Cd-doped γ-InSe (space group R3m), 3.12% Cd on the In sublattice, 5.3×10²⁰ cm⁻³, 3D bulk layered phase, charge-neutral ordered dopants, site bonded to 3 Se and 1 In, lower half of its layer along z, undoped r2SCAN+rVV10 cell, 3m dopant site, no spin-orbit
functional: LAK on r²SCAN+rVV10 geometries
remark: not checked against measurements; another form is close in energy, and other methods may prefer it
band velocity renormalization v/v_undoped at the Fermi surface (corrected for Brillouin-zone folding): 0.98
unfolded spectral weight at the Fermi level: 84 %
Cd-projected weight of the band at EF: 4.0 %
contribution of the replaced host atom to the band at the Fermi surface before doping: 0.9 %

AlP (F-43m) at a substitutional Si doping level of 3.8×10²⁰ cm⁻³ (Al-site dopant fraction x = 1.56%), neutral dopants on a regular lattice, r2SCAN cell of the dopant-free crystal, SOC off
functional: HSE06 on r²SCAN geometries
remark: not checked against measurements
band velocity renormalization v/v_undoped at the Fermi surface (corrected for Brillouin-zone folding): 0.98
unfolded spectral weight at the Fermi level: 96 %
Si-projected weight of the band at EF: 3.4 %
contribution of the replaced host atom to the band at the Fermi surface before doping: 0.8 %

2H-MoTe2 (P63/mmc) with Se on 2.08% of the Te sites (5.4×10²⁰ cm⁻³), bulk layered crystal, periodic array of neutral dopants, at the undoped r2SCAN+rVV10 lattice, no spin-orbit coupling
functional: r²SCAN on r²SCAN+rVV10 geometries
remark: not checked against measurements
doped-to-undoped conduction band velocity ratio at the filling level for one electron per dopant, corrected for supercell band folding: 0.99
spectral weight of the unfolded conduction band at the level corresponding to one electron per dopant: 97 %
proportion of conduction-band wavefunction weight on Se sites at EF assuming one electron per dopant: 0.4 %
replaced-atom character of the undoped conduction band at the energy corresponding to a filling of one electron per dopant: 0.5 %